Q: What does DFT-r2SCAN give for an orthorhombic Y2WN4(021) slab in Pnma, #62?
A: The surface formation energy is 1.66 J/m2.

Q: What does DFT-r2SCAN give for zinc blende Ge0.5Si0.5 in F-43m, #216?
A: The ρ is 3.92 g/cm³, the energy above the lowest-energy combination of other phases is 14 meV per atom and the E_coh is 4.26 eV per atom.

Task: estimate the DFT-HSE06 result for ScTa3S6 in R32.
Answer: ΔHf -1.52 eV per atom

Task: estimate the r2SCAN-L result for tetragonal LiBeP in P4/nmm, #129 (element: P).
Answer: average ³¹P isotropic shielding 758 ppm and spread of ³¹P isotropic shieldings across sites 0 ppm

Q: What does DFT-r2SCAN give for cubic KBaNb2O6 in Fm-3m, #225?
A: The mean atomic volume is 13.3 Å³/atom.

Q: What does DFT-r2SCAN give for monoclinic YAl7N8 in Cm, #8?
A: The compression modulus is 188 GPa.

Task: estimate the r2SCAN+rVV10 result for triclinic NaAuGa2Te4 in P1, #1.
Answer: magnetic moment 0.00 μB per atom

Task: estimate the DFT-HSE06 result for monoclinic Mg2SnTa2O9 in Cc, #9.
Answer: calculated direct gap Eg^dir 4.83 eV and ρ 7.00 g/cm³

Q: What does r2SCAN+rVV10 give for rhombohedral Sr3Si4As in R-3m, #166?
A: The ρ is 3.72 g/cm³, the energy above the lowest-energy combination of other phases is 100 meV per atom, the E_coh is 4.10 eV per atom and the total density of states (TDOS) at EF is 0.39 per eV per atom.

Task: estimate the r2SCAN+rVV10 with the gap of HSE06, with independent particles result for tetragonal CsGaTe2 in I4/mcm, #140.
Answer: film extinction coefficient at 248 nm 1.42 and film refractive index at 248 nm 3.00

Q: What does r2SCAN+U give for orthorhombic molybdic oxide?
A: The magnetic moment is 0.00 μB per atom.

Q: What does r2SCAN+rVV10 give for monoclinic BiSbSeS3 in C2/m, #12?
A: The ΔHf is -0.29 eV per atom.

Q: What does DFT-r2SCAN give for rhombohedral Sc2Os3Ge in R-3m, #166?
A: The compression modulus is 208 GPa.

Q: What does r2SCAN+rVV10 give for tetragonal Ag3Mg2AuGe2Te8 in P-4, #81?
A: The compression modulus is 46 GPa.

Task: estimate the r2SCAN+rVV10 result for Rb2CdSiTe4 in C2.
Answer: mean atomic volume 38.4 Å³/atom

Task: estimate the r2SCAN+rVV10 result for orthorhombic Cs2HgSnTe4 in Fddd, #70.
Answer: compression modulus 13 GPa

Task: estimate the DFT-HSE06 result for ZrTi3O8 in P2/c.
Answer: calculated band gap Eg 4.64 eV

Q: What does DFT-HSE06 give for monoclinic CaAlTiN3 in Cc, #9?
A: The magnetic moment is 0.00 μB per atom.

Q: What does r2SCAN+rVV10 give for trigonal KPd2Se3 in P-3m1, #164?
A: The effective hole mass mh* along the direction of largest mass is 14.14 m_0, the energy separation between the highest and second-highest valence bands at the VBM k-point is 0.35 eV, the minimum VB1–VB2 splitting over states near the VBM is 0.03 eV and the depth of the highest opposite-spin valence state below the valence band maximum is 0.00 eV.

Q: What does r2SCAN+U give for monoclinic K2Cu2(SeO3)3 in P21/c, #14?
A: The ΔHf is -1.19 eV per atom.

Task: estimate the DFT-HSE06 result for hexagonal ordered GaSe0.5S0.5 in P63mc, #186.
Answer: minimum vertical separation between the two lowest conduction bands near the CBM (HSE06, up to 5 eV) 0.28 eV and HSE06-calculated limited DOS effective mass of electrons 1.41 m_0

Task: estimate the r2SCAN+rVV10 result for tetragonal Sc14Os3Te8 in P4/mnc, #128.
Answer: ΔHf -1.07 eV per atom

Q: What does DFT-r2SCAN give for monoclinic LiGaTi2O6 in C2/m, #12?
A: The mean atomic volume is 11.1 Å³/atom.

Q: What does r2SCAN+rVV10 give for a trigonal Ag2MgTe2(10-11) slab in P-3m1, #164?
A: The surface formation energy is 0.56 J/m2.

Q: What does DFT-r2SCAN give for V2Fe4GeSi in P4/mmm?
A: The calculated band gap Eg is 0.00 eV.

Task: estimate the Boltzmann transport with scattering in proportion to the density of states (r2SCAN's bands fitted to HSE06's, with spin-orbit coupling) result for orthorhombic Sr3Bi2O in Cmcm, #63.
Answer: thermoelectric power of the undoped compound at room temperature, with relaxation time inversely proportional to the density of states 12 μV/K, Seebeck coefficient α with DOS-proportional scattering at an n-type carrier density of 10²⁰ cm⁻³ and 300 K 15 μV/K and Seebeck coefficient at room temperature and a hole concentration of 10²⁰ cm⁻³ (scattering rate proportional to the DOS) 10 μV/K

Task: estimate the DFT-r2SCAN result for Ba2SrAu2Al2O5 in I212121.
Answer: magnetic moment 0.00 μB per atom

Q: What does r2SCAN+rVV10 give for cubic Cs7CuPb8 in Pa-3, #205?
A: The compression modulus is 13 GPa.

Q: What does DFT-r2SCAN give for an orthorhombic Sc2Zr(311) slab in Cmcm, #63?
A: The surface formation energy is 1.39 J/m2.

Task: estimate the r2SCAN+rVV10 result for a cubic ThSeS(211) slab in F-43m, #216.
Answer: surface formation energy 0.84 J/m2

Q: What does DFT-r2SCAN give for trigonal Ga5N4 in P3m1, #156?
A: The magnetic moment is 0.00 μB per atom.

Q: What does the Boltzmann equation for a metal (on r2SCAN's electron-phonon coupling, with PBEsol's spin-orbit correction) give for hexagonal Ti2NbHgB4 in P-6m2, #187 (spin-orbit: if heavy)?
A: The ρph(300 K) is 17.88 μΩ cm, the minimum over directions of the phonon-limited resistivity ρ at room temperature (r2SCAN, with SOC correction if any) is 13.80 μΩ cm, the resistivity along the most resistive direction divided by that along the least resistive (r²SCAN, any spin-orbit correction included) is 3.16, the electron λ_mfp (300 K, r2SCAN, any SOC correction applied) is 9.4 nm, the Drude relaxation time at room temperature (r2SCAN, with any spin-orbit correction) is 19.3 fs and the 300 K resistivity of 8-nm-wide square nanowires from r2SCAN, corrected for spin-orbit interaction where applicable is 24.2 μΩ cm.